Calculated properties

1. Cd2HgZn3S6 [P3m1]: PBE+D3(BJ) electron band mass 0.13 mₑ